At the r²SCAN level, Ca₂MgSe₄Y (No. 10) shows an elastic constant (C46) of 13.5 GPa.
According to r2SCAN+rVV10, AsAtPb₂ (No. 166) has a sunlight absorbed by an opaque piece of 48 %, a daylight through a 10 nm film of 12 %, a width of hyperbolic range of 0.00 eV and a mean interband ε2 from 800 to 2500 nm of 6.7.
According to r²SCAN, Ge₂MnPd₈ (No. 8) has a nearest neighbours (Pd–Ge) of 2.47 Å and a nearest neighbours (Mn–Pd) of 2.57 Å.
At the r²SCAN level, CaO₅Sr₄ (No. 87) shows a shear modulus of 62.7 GPa, a Young's modulus of 155 GPa, a Poisson ratio of 0.23, a density of 4.73 g/cm³, a hydrostatic bulk modulus of 97.0 GPa and a universal anisotropy index of 0.03.